{"compound": "amorphous In-Ga-Zn oxide (In:Ga:Zn = 2:3:1)", "system": "In atom (with a share of the trapped electrons; neighbours O at 2.18, 2.21, 2.22 and 2.22 Å; H at 2.14 Å; nearest metal Ga at 2.60 Å; 1.55 Å from the defect) at an O vacancy holding one H (charge -1; as H on metal; the missing O was bonded to 1 In, 2 Ga and 1 Zn; nearest metals In at 1.6 Å, Ga at 2.0 Å, Ga at 2.1 Å, Zn at 2.7 Å and Ga at 3.5 Å)", "method": "HSE06 on r2SCAN geometries", "remark": "such values missed their lab check, which had only other elements; a learned potential made the glass; it may ionize in a larger cell; metals trap two of the electrons, and in HSE06 such forms are almost never as stable as charge +1", "C_Q(¹¹⁵In) [MHz]": -252, "quadrupolar asymmetry parameter η_Q": 0.54}
{"compound": "5-atom platinum nucleus on the surface of monolayer MoTe2", "system": "lowest flat-lying form", "method": "r2SCAN+rVV10", "shortest Pt-Pt internuclear distance in the cluster [Å]": 2.61, "shortest adsorbate–Te(surface) distance [Å]": 2.52, "q_B(cluster) [e]": -1.67, "net spin magnetization of the cluster by Hirshfeld partitioning [μ_B]": 0.0, "adhesion energy of the cluster to the support, without cluster relaxation energy (positive = attractive) [eV]": 7.63}
{"compound": "SnF4(001)", "system": "reaction Sn* + 4 F* + 4 HBr(g) → Sn vacancy + SnBr4(g) + 4 HF(g) at a top Sn atom (originally bonded to 6 F), 1.65 nm² cell", "method": "RPBE//r2SCAN+rVV10", "remark": "r2SCAN+rVV10 missed its lab check on which materials etch", "net reaction energy per atom removed [eV]": -0.59}
{"compound": "diffusion of N toward the bulk at the Si/Ti-terminated Ti5Si3(0001) surface", "system": "the most weakly bound atom of an adsorbed layer of 4.2 N atoms/nm² (2 per cell), with the others left on the surface, from its most stable site on the surface to that up to 2.15 Å deep", "method": "r2SCAN+rVV10 on rescaled rev-vdW-DF2 geometries", "remark": "not checked against measurements; the slab may have a lower magnetic state; metastable, as a structure with one of the layer's atoms under the surface lies lower; a whole plane shifted sideways, so it may depend on the slab's size; a lower route may have been missed; not the effective barrier, as the route passes a lower minimum that would trap the atom", "saddle-point energy relative to the initial site, ZPE not included [eV]": 0.63}
{"compound": "Mo(110)/wz-Al0.67Sc0.33N(0001)/Mo(110) heterostructure under short-circuit conditions", "system": "8 cation planes thick, ordered alloy with zigzag chains of the rarer cation, bcc Mo strained to fit the film, single domain, with Ga in place of all the outermost cations at its top interface, polarized toward the top interface", "method": "LDA on r2SCAN+rVV10 geometries", "remark": "not checked against measurements", "electric field across the film thickness (negative when opposing the polarisation) [MV/cm]": 5.6}
{"compound": "Ru", "space_group": "P63/mmc", "system": "W-O pair (W on Ru's site and interstitial O), 96-site supercell, 1.90 Å apart, sharing no host neighbours, O beside 3 Ru", "method": "PBEsol on rescaled r2SCAN geometries", "remark": "not checked against measurements; the interaction reaches far, so further shells and periodic images may matter", "binding energy of the complex (positive if association is favoured) [eV]": 0.179}
{"compound": "amorphous oxide of In and Zn in the atomic ratio 2:1", "system": "O atom (bonded to 2 In and 2 Zn; 2.72 Å from the defect) at an O vacancy holding two H (charge +2; as one H on metal and a hydroxyl; the missing O was bonded to 4 In; nearest metals In at 1.9 Å, In at 2.4 Å, In at 2.5 Å, In at 2.9 Å and Zn at 3.5 Å)", "method": "LAK on r2SCAN geometries", "remark": "such values missed their lab check; a learned potential made the glass", "¹⁷O quadrupolar coupling constant C_Q [MHz]": 3.76}
{"compound": "hydroxylated (0001) surface of hexagonal La2O3 with 10.0 OH groups per nm²", "system": "Cl atom (bonded to Mo, and to La of the surface; accepting 2 H bonds from O) of intact adsorbed MoO2Cl2, coverage 0.83 per nm²", "method": "r2SCAN ΔSCF on r2SCAN+rVV10 geometries", "remark": "not checked against measurements; one of several forms of this termination; the surface is metastable, as it has a lower form; partly dissociated, with a bond stretched by over 18%; a bond of the surface opens; a little less sure, as it converged slowly", "E_B(Cl 2p3/2) − E_B(Cl 2p3/2, Cl bonded to Mo in MoO2Cl2 gas) [eV]": -4.67, "Cl 2p3/2 core-level shift minus its initial-state part, relative to Cl bonded to Mo in gas-phase MoO2Cl2 [eV]": -1.13}
{"compound": "gaseous Sr(O2CH)2", "system": "name: bis(formato)strontium", "method": "binary-encounter-Bethe (BEB) theory on G0W0 levels//ωB97X-D3(BJ)", "remark": "not checked against measurements", "total electron-impact ionization cross section Q_ion(100 eV) [Å²]": 13.1, "total electron-impact ionization cross section Q_ion(200 eV) [Å²]": 11.0, "total electron-impact ionization cross section Q_ion(500 eV) [Å²]": 6.79, "total electron-impact ionization cross section Q_ion(1000 eV) [Å²]": 4.19}
{"compound": "zinc-doped Hf0.5Zr0.5O2, antipolar orthorhombic phase (Pbca), 3.12% of cation sites doped, 1.56% of oxygen sites vacant as compensation", "system": "clamped to the polar phase's (111) plane at 0% biaxial strain, in its own lowest orientation, one quasi-random Zr16Hf15ZnO63 cell", "method": "HSE06 on r2SCAN+rVV10 geometries", "remark": "not checked against measurements", "offset of the highest occupied level from that of the polar Pca2_1 film, aligned at the anions [eV]": -0.10, "lowest unoccupied level relative to that of the polar Pca21 film, aligned at the anions [eV]": 0.05}
{"compound": "amorphous oxide of In and Zn in the atomic ratio 1:3", "system": "O atom (bonded to 2 In and 2 Zn; 2.73 Å from the defect) at interstitial H (charge +1; as a hydroxyl; nearest metals Zn at 2.4 Å, Zn at 2.5 Å, In at 2.6 Å, In at 2.7 Å and In at 2.7 Å)", "method": "HSE06 on r2SCAN geometries", "remark": "such values missed their lab check; a learned potential made the glass", "¹⁷O quadrupolar coupling constant C_Q [MHz]": 2.05}
{"compound": "amorphous oxide of In and Ga in the atomic ratio 2:1", "system": "In atom (bonded to 5 O; 2.77 Å from the defect) at interstitial H (charge +1; as a hydroxyl; nearest metals Ga at 2.2 Å, Ga at 2.5 Å, In at 2.7 Å, In at 2.8 Å and Ga at 2.8 Å)", "method": "LAK on r2SCAN geometries", "remark": "such values missed their lab check, which had only other elements; a learned potential made the glass; the sign means little, as η is near 1", "C_Q(¹¹⁵In) [MHz]": -198}
{"compound": "As at the Cu(111)/β-Si3N4(0001) coincidence interface", "system": "one solute atom per 0.50 nm², matched at 9:1 surface cells, rotated by 0°, Si3N4 strained by -0.3% and -0.3%", "method": "RPBE", "remark": "the same calculation in r2SCAN missed its lab check; an idealized interface, with no sites tried inside the Si3N4; the conductor would break within itself first; the fracture surfaces are metastable", "Rice-Wang change in work of separation per solute atom, solute on the Cu fracture surface (negative if embrittling) [eV]": -0.79}
{"compound": "amorphous In-Ga-Zn-O (In:Ga:Zn = 2:1:2)", "system": "O atom (bonded to 1 In and 2 Zn; to 1 In, 1 Ga and 2 Zn without the defect; 3.25 Å from the defect) at an O vacancy (charge 0; the missing O was bonded to 1 Ga and 3 Zn; nearest metals Zn at 1.2 Å, Ga at 1.9 Å, Zn at 2.3 Å, Zn at 2.6 Å and Zn at 3.6 Å)", "method": "r2SCAN", "remark": "such values missed their lab check; a learned potential made the glass", "¹⁷O quadrupolar coupling constant C_Q [MHz]": -2.55, "quadrupolar asymmetry parameter η_Q": 0.63}
{"compound": "4H-silicon carbide", "system": "point defect Cu_{Si}, 4H polytype, charge -3, on the Si site with 4 C at 1.89 to 1.90 Å", "method": "r2SCAN", "remark": "such values missed their lab check", "initial-state C 1s core-level binding energy shift relative to the pristine crystal, averaged over 3 atoms at 2.0 Å from the defect center (lower value of 2 inequivalent site types at that distance) [eV]": -2.30, "initial-state C 1s core-level shift (CLS, binding-energy scale) from pristine bulk for one atom in the shell 2.0 Å from the defect center, higher in value of the shell's 2 site classes [eV]": -2.22}
{"compound": "Nb_Ti in a-Ti47N33O20", "system": "mean over sites", "method": "r2SCAN", "remark": "not checked against measurements; a learned potential made the glass", "E_f of the substitutional defect relative to bulk Nb and bulk Ti [eV]": 1.24}
{"compound": "hydroxylated bixbyite In2O3(111), OH_br density = 3.4 nm⁻² (br = bridging)", "system": "reaction O-H* + InMe2(dmp) → O-InMe(dmp)* + CH4 (first ligand exchange; dmp = 3-dimethylaminopropyl), 1.78 nm² cell", "method": "HSE06-D3(BJ)//r2SCAN+rVV10", "remark": "not checked against measurements", "reaction energy with both reactants and products at infinite separation [eV]": -1.63, "reaction energy ΔE, separated reactants → separated products, at the most favorable site found [eV]": -2.23, "pre-desorption reaction energy, from separated reactants to adsorbed products [eV]": -1.90, "energy cost of desorbing the gaseous product from the surface [eV]": 0.27}
{"compound": "S substituting Co at the Σ3 (112)[1-10] symmetric tilt GB in Fm3̄m fluorite CoSi2", "system": "substituting for Co 3.2 Å from the boundary plane, one solute atom per 1.04 nm²", "method": "r2SCAN", "remark": "not checked against measurements", "energy change on moving the solute from a substitutional site in bulk CoSi2 to the segregation site [eV]": 0.82}
{"compound": "reaction Rh(hfac)(CO)2* + H* → Rh(CO)2* + Hhfac* on Rh(211)", "system": "Hhfac: hexafluoroacetylacetone (enol), hfac: hexafluoroacetylacetonate", "method": "RPBE//rev-vdW-DF2", "remark": "this method puts whole depositions too far uphill", "ΔE of reaction with adsorbates at infinite separation [eV]": -0.33}
{"compound": "α-Al2O3(0001) bearing 15.3 bridging OH per nm² (hydroxylated)", "system": "reaction O-H* + AsCl3 → O-AsCl2* + HCl (first ligand exchange), 1.37 nm² cell", "method": "r2SCAN+rVV10", "calculated band gap of the thin slab before the reaction step (surface states included) [eV]": 4.97, "calculated thin-slab band gap including surface states after the reaction and removal of any gaseous product [eV]": 4.58}
{"compound": "the gas-phase protolysis Hf(CH3O)Cl3 + CH3OH → Hf(CH3O)2Cl2 + HCl", "method": "transition-state theory with Eckart tunneling on ωB97M-V//ωB97X-D3(BJ)", "remark": "this method missed its lab check on rates", "high-pressure-limit log₁₀(reaction efficiency per collision) at 100 °C": -5.8, "high-pressure-limit log₁₀(reaction efficiency per collision) at 200 °C": -5.6, "high-pressure-limit log₁₀(reaction efficiency per collision) at 300 °C": -5.5, "high-pressure-limit log₁₀(reaction efficiency per collision) at 400 °C": -5.3}
{"compound": "surface reaction CH3OH_ads → CH2OH_ads + H_ads on Mo(110) with 6.2 × 10¹⁴ cm⁻² of preadsorbed I", "system": "1.12 nm² cell", "method": "rev-vdW-DF2", "remark": "not checked against measurements", "ΔE of reaction with adsorbates at infinite separation [eV]": 0.09}
{"compound": "hydroxylated α-cristobalite SiO2(101) (single silanols, 4.9 OH/nm²)", "system": "band of the rock of CH3 bonded to O (6 modes per cell) at the reacting site before the step O-Hf(OMe)3* + H2O → O-Hf(OH)(OMe)2* + MeOH (earlier: Hf(OMe)4 monomer binds at O-H and loses OMe as MeOH), 1.6 nm² cell", "method": "rev-vdW-DF2", "remark": "such values missed their lab check in r2SCAN+rVV10", "intensity-weighted average harmonic wavenumber [cm-1]": 1142}
{"compound": "the aqueous cleavage of the Y-O bond of YCl2(H2O)-OY(OH)2(H2O) (a cluster model of Y2O3) by OH⁻", "system": "3 further explicit waters, etchant at 1 mol/L, hydrolysis", "method": "LC-ωPBE-D3(BJ)/SMD//B3LYP-D4", "remark": "this method missed its lab check; includes the metal's uptake of water; the metal may hold too few waters; forms with a further bridge, which can be much lower, were left out", "G(reactant complex) − G(separated reactants) at 25 °C [kJ/mol]": -106.3, "free energy change from the separate reactants to the Y-O bond-breaking transition state at 25 °C [kJ/mol]": -55.7, "Gibbs free energy of the product complex relative to the separated reactants at 25 °C [kJ/mol]": -81.6}